With LDA, we obtain for V2CO (R-3m) a D(E_F) of 0.498 states/eV per atom and an average v_F of 4.434 10⁵ m/s. Calculations on TiTa (Cmmm) with PBEsol yield a D(E_F) of 1.734 states/eV per atom, an average v_F of 3.696 10⁵ m/s, a G_VRH of 43.04 GPa, an aggregate Young's modulus Y (VRH) of 118.4 GPa, a ν (Hill average) of 0.376 and a longitudinal acoustic velocity (polycrystalline average) of 4.405 km/s. Calculations on Ta2Si (I4/mcm) (+1% biaxial strain in the (100) plane) with LDA yield a D(E_F) of 0.531 states/eV per atom, a strain energy E_s of 3.384 meV/atom and a direction-averaged in-plane stress σ_ip (positive for tension) of 3.408 GPa. Calculations on Mg7La (P4/mmm) (+1% biaxial strain in the (001) plane) with PBE+D4 yield a D(E_F) of 0.471 states/eV per atom and a direction-averaged in-plane stress σ_ip (positive for tension) of 0.529 GPa. Calculations on YInN2 (P4/mmm) with LDA+SOC yield a D(E_F) of 0.028 states/eV per atom. Calculations on HfN (P63/mmc) (+0.5% biaxial strain in the (0001) plane) with PBEsol yield a D(E_F) of 0.270 states/eV per atom, a strain energy E_s of 0.962 meV/atom and a direction-averaged in-plane stress σ_ip (positive for tension) of 3.202 GPa. With PBE, we obtain for Fe3NiP (Pm-3m) a D(E_F) of 1.203 states/eV per atom, a near-E_F spin polarization of -66.03 % and a maximum site-projected spin moment of 2.079 μB. With WC, we obtain for θ-TaN (P-6m2) a D(E_F) of 0.034 states/eV per atom.